Q: What does CCSD(T)//ωB97X-D3(BJ) give for the gas-phase dissociative ionization e⁻ + n-C6H14 → CH3CHCH2CH2CH2CH3 + H⁺ + 2 e⁻ (parent molecule: hexane)?
A: The reaction threshold energy from thermochemistry at 0 K is 17.78 eV.

Q: What does ωB97M-V//ωB97X-D3(BJ) give for the gas-phase dissociative ionization e⁻ + ZrCpH2 → ZrCpH⁺ + H + 2 e⁻ (remark: not checked against measurements)?
A: The reaction threshold energy from thermochemistry at 0 K is 8.98 eV.

Q: What does PBE0-D3(BJ)//ωB97X-D3(BJ) give for dissociative electron capture by gaseous RuH(CO)4 to give Ru(CO)4 + H⁻ (remark: not checked against measurements)?
A: The reaction threshold energy from thermochemistry at 0 K is 1.71 eV.

Q: What does CCSD(T)//ωB97X-D3(BJ) give for the gas-phase dissociative ionization e⁻ + Ni(EtCp) → Ni + EtCp⁺ + 2 e⁻ (remark: not checked against measurements; a ground state's spin is unsure)?
A: The reaction threshold energy from thermochemistry at 0 K is 11.21 eV.

Task: estimate the ωB97M-V//ωB97X-D3(BJ) result for the gas-phase dissociative ionization e⁻ + Ti(NH2)2(NMe2) → Ti(NH2)2⁺ + NMe2 + 2 e⁻ (remark: not checked against measurements; unsure, as CCSD(T) disagrees).
Answer: reaction threshold energy from thermochemistry at 0 K 9.86 eV

Q: What does ωB97M-V//ωB97X-D3(BJ) give for electron-induced dipolar dissociation (DD) of an isolated CoS molecule into Co⁺ and S⁻ (remark: not checked against measurements; unsure, as CCSD(T) disagrees)?
A: The reaction threshold energy from thermochemistry at 0 K is 8.76 eV.

Q: What does B2GP-PLYP-D3(BJ)//ωB97X-D3(BJ) give for the gas-phase ion-pair formation e⁻ + InCl(OEt) → In(OEt)⁺ + Cl⁻ + e⁻ (remark: not checked against measurements)?
A: The reaction threshold energy from thermochemistry at 0 K is 6.71 eV.

Q: What does B2GP-PLYP-D3(BJ)//ωB97X-D3(BJ) give for electron-impact dissociative attachment of CF3CF=CHF gas producing CHFCFCF2 + F⁻ (parent molecule: (Z)-1,2,3,3,3-pentafluoropropene) (remark: not checked against measurements)?
A: The reaction threshold energy from thermochemistry at 0 K is 1.64 eV.

Task: estimate the PBE0-D3(BJ)//ωB97X-D3(BJ) result for e + WO2F → F + WO2+ + 2e (dissociative ionization, gas phase) (remark: not checked against measurements).
Answer: reaction threshold energy from thermochemistry at 0 K 14.91 eV

Task: estimate the PBE0-D3(BJ)//ωB97X-D3(BJ) result for the gas-phase ion-pair formation e⁻ + Mg(thd) → Mg⁺ + thd⁻ + e⁻ (thd: 2,2,6,6-tetramethyl-3,5-heptanedionato) (remark: not checked against measurements).
Answer: reaction threshold energy from thermochemistry at 0 K 8.23 eV

Task: estimate the r2SCAN-D4//ωB97X-D3(BJ) result for the gas-phase dissociative ionization e⁻ + SiH2(OSiMe3) → SiH(OSiMe3) + H⁺ + 2 e⁻ (remark: not checked against measurements).
Answer: reaction threshold energy from thermochemistry at 0 K 16.29 eV

Task: estimate the B2GP-PLYP-D3(BJ)//ωB97X-D3(BJ) result for the gas-phase dissociative ionization e⁻ + HfF(NMe2) → Hf(NMe2) + F⁺ + 2 e⁻ (remark: not checked against measurements).
Answer: reaction threshold energy from thermochemistry at 0 K 24.23 eV

Task: estimate the CCSD(T)//ωB97X-D3(BJ) result for dissociative attachment (e + BaH → Ba + H⁻, gas phase) (remark: not checked against measurements).
Answer: reaction threshold energy from thermochemistry at 0 K 1.24 eV

Task: estimate the PBE0-D3(BJ)//ωB97X-D3(BJ) result for electron-impact ion-pair formation from gas-phase ZrH4 giving ZrH3⁺ and H⁻ (remark: not checked against measurements).
Answer: reaction threshold energy from thermochemistry at 0 K 9.81 eV

Q: What does B2GP-PLYP-D3(BJ)//ωB97X-D3(BJ) give for the gas-phase ion-pair formation e⁻ + SiH3Ph → SiH3⁻ + Ph⁺ + e⁻ (remark: not checked against measurements)?
A: The reaction threshold energy from thermochemistry at 0 K is 11.09 eV.

Q: What does CCSD(T)//ωB97X-D3(BJ) give for the gas-phase dissociative electron attachment e⁻ + Si(NMe2)(OH) → Si(NMe2) + OH⁻ (remark: not checked against measurements)?
A: The reaction threshold energy from thermochemistry at 0 K is 3.36 eV.